DFT results

a Si dangling bond (backed by three O) near the interface of SiO2 on Si0.75Ge0.25(001) strained to Si, 3.6 Å into the amorphous SiO2 from interface 2, total charge 0, reaction: Si-H + HF → Si-F + H2 by HISS + transition-state theory with a kT/h prefactor (remark: one path at one site in one model; not checked against measurements) -> log10 of the zero-point-energy-corrected forward reaction frequency in Hz (s⁻¹) at 125 °C -9.1, log10 of the zero-point-energy-corrected forward reaction frequency in Hz (s⁻¹) at 400 °C 0.1
clean Si(001)-(2×1), reaction PH3(g) → PH2* + H* (dissociative adsorption; PH2 goes to the Si atom and H to the Ge atom) at the two atoms of one dimer (bare Si and bare Ge), lateral cell area of 2.36 nm² by rev-vdW-DF2//r2SCAN+rVV10 (remark: not checked against measurements) -> energy of adsorption before reaction, with negative values for bound states -1.19 eV, reaction energy with the separated reactants as the zero of energy, to the product -1.65 eV
a-InGaZnO4 (cooling rate 270 K/ps), Ga atom (with a share of the trapped electrons; neighbours O at 1.85, 1.92 and 1.96 Å; nearest metal In at 2.76 Å; 1.69 Å from the defect) at an O vacancy (charge 0; the missing O was bonded to 1 In, 1 Ga and 2 Zn; nearest metals Ga at 1.7 Å, In at 1.8 Å, Zn at 2.5 Å, Zn at 2.6 Å and Ga at 3.4 Å) by LAK on r2SCAN geometries (remark: such values missed their lab check; a learned potential made the glass) -> ⁷¹Ga quadrupole coupling C_Q (eQV_zz/h) -21.0 MHz, ηQ 0.83
a-SiOCN (11 at.% H, Si40O40N18C10H14 supercell), reaction Si-C + NH3 → Si-NH2 + H-C of one molecule with one Si-C bond, at one 1.89 Å bond picked for a low transition state, with the attacked Si bonded to 2 O, 1 N and 1 C, and the leaving C to 2 H and 2 Si at angles of 101°, 111° and 118° to the bond by PBE0-D3(BJ) on r2SCAN+rVV10 geometries (remark: the glass is a bond-switching model) -> theoretical band gap at Γ of the host cell before the molecule is added 6.46 eV, theoretical reactant-state energy gap of the cell at the Gamma point (molecule alongside) 6.35 eV, theoretical HOMO–LUMO gap of the transition-state cell at Γ 4.41 eV, theoretical Γ–Γ gap of the periodic cell in the product configuration 6.42 eV